Calculated properties

Within r²SCAN+rVV10, 6H-lead diiodide is found to have an average net Bader charge per Pb atom of 1.00 e and an average net Bader charge per I atom of -0.50 e.

Ni2Rh6Pd in C2/m was studied in r2SCAN meta-GGA, where its average net Bader charge per Ni atom equals 0.25 e, its average net Bader charge per Rh atom equals -0.05 e and its average net Bader charge per Pd atom equals -0.18 e.

BaPt4P6 in #15 was studied in r2SCAN meta-GGA, where its average net Bader charge per Ba atom equals 1.34 e, its average net Bader charge per Pt atom equals -0.33 e and its average net Bader charge per P atom equals -0.01 e.

Within r2SCAN meta-GGA, MoNiB in P21/m is found to have an average net Bader charge per Mo atom of 0.91 e, an average net Bader charge per Ni atom of -0.16 e and an average net Bader charge per B atom of -0.74 e.

Within r2SCAN meta-GGA, Ca2Mg in Cmcm is found to have an average net Bader charge per Mg atom of -1.59 e.

Y5Sc2 in #15 was studied in r2SCAN meta-GGA, where its average net Bader charge per Y atom equals 0.23 e and its average net Bader charge per Sc atom equals -0.58 e.

Within r²SCAN+rVV10, NaScSn2F8 in #2 is found to have an average net Bader charge per Na atom of 0.89 e, an average net Bader charge per Sc atom of 2.26 e, an average net Bader charge per Sn atom of 1.61 e and an average net Bader charge per F atom of -0.80 e.

Pd2RhTe6 in #12 was studied in r²SCAN+rVV10, where its average net Bader charge per Pd atom equals -0.17 e, its average net Bader charge per Rh atom equals -0.20 e and its average net Bader charge per Te atom equals 0.09 e.